r²SCAN predicts that ordered Sr$_{0.25}$Ca$_{0.75}$Mg$_2$ (P3m1) (remark: doubtful: it includes the strain energy of another functional's geometry) has an enthalpy of mixing ΔH$_{mix}$ from the P63/mmc end members SrMg$_2$ and CaMg$_2$ of 3.253 meV atom⁻¹.